amorphous-phase InGaZnO₄, O atom (bonded to 2 Ga and 2 Zn; to 1 Ga and 2 Zn without the defect; 3.53 Å from the defect) at an O vacancy (charge 0; the missing O was bonded to 2 Ga and 2 Zn; nearest metals Ga at 1.4 Å, Zn at 1.6 Å, Zn at 2.3 Å, Ga at 2.4 Å and Zn at 3.5 Å) / HSE06 on r2SCAN geometries (remark: such values missed their lab check; a learned potential made the glass) / ¹⁷O QCC (C_Q): -3.10 MHz
amorphous indium-zinc oxide (1:1 In:Zn), O atom (bonded to 2 In and 1 Zn at 2.04 to 2.11 Å), quenched structure 3, no defects / r2SCAN with semicore states (remark: such values missed their lab check; a learned potential made the glass) / ¹⁷O QCC (C_Q): 3.65 MHz